First-principles data

We ran optB86b-vdW on a parallel bilayer of GaSe-type AlSe on HfSe2 in AbC CaaC stacking (atomic planes listed from the bottom, A/B/C for anions, layers strained to share one in-plane unit cell) (remark: not checked against measurements; sensitive to the choice of valence shells) and found that its energy relative to AbC AbbA stacking is 76.10 meV per unit cell and its interlayer distance between facing atomic planes is 3.735 Å.
We ran r2SCAN+rVV10 on a parallel bilayer of GaSe-type AlSe on SnS2 with its upper layer shifted 1/6 of the cell's long diagonal from AbC CaaC stacking (sites lettered from the bottom, anions in capitals, strained to a common lattice, AbC AbbA is at 1/3) (remark: not checked against measurements) and found that its energy relative to AbC AbbA stacking is 42.41 meV per unit cell, its interlayer distance between facing atomic planes is 3.589 Å and its electrostatic potential offset between vacuum plateaus (top minus bottom) is 38.0 mV.